formula; space group; case; functional; remark; result; measured
KYHfS4; Pmma; -; r2SCAN; -; net moment 0.00 μB/atom; -
Mg2PtAu; P4/mmm; (111) surface; RPBE; -; "adsorption energy of H by RPBE -0.45 eV; adsorption energy of CO by RPBE -1.06 eV; adsorption energy of H less that of CO by RPBE 0.61 eV"; -
Ca2Al2Ge2Te; P63mc; -; r2SCAN; -; energy of formation -0.84 eV/atom; -
BaAl2Si2O8; P4222; -; PBEsol; -; "shear modulus 20 GPa; Young's modulus 51 GPa"; BaAl2Si2O8 (celsian, C2/c): Young's modulus 100 GPa (ceramic)
CsHfV12Sn7Sb7; P-6m2; -; r2SCAN+rVV10; -; "density 7.31 g/cm³; energy above competing phases 13 meV/atom; cohesive energy 4.22 eV/atom; states at Fermi level 0.32 per eV per atom"; -
Rb8Zn11GeS16; C2; -; r2SCAN; -; "shear modulus 15 GPa; Young's modulus 39 GPa"; -
SrTm2O4; Cmcm; -; r2SCAN; -; energy of formation -3.69 eV/atom; -
Lu7HfW11SbO48; P1; -; r2SCAN; -; bulk modulus 93 GPa; -
Y3ScO6; Ibca; -; r2SCAN; -; energy of formation -3.84 eV/atom; -
Co2As2TeSe; P21; -; r2SCAN+rVV10; -; bulk modulus 126 GPa; -
Li3Ti3Nb5Co8Si8; Amm2; (021)-oriented surface, non-spin-polarized; r2SCAN; may be polar; surface energy 2.23 J/m2; -
BaAc4NiS4; Pmmn; -; r2SCAN; -; "density 7.10 g/cm³; states at Fermi level 0.49 per eV per atom"; -